Within r2SCAN+rVV10, InNb4Te8 [Imm2, no. 44] is found to have an electric field gradient V_zz at In of -2.88 ×10²¹ V/m², an asymmetry parameter of the electric field gradient at In of 0.77, a modulus of the indium nuclear quadrupole coupling e²Qq/h of 53.8 MHz and a maximum indium nuclear quadrupole resonance (NQR) frequency of 8.52 MHz.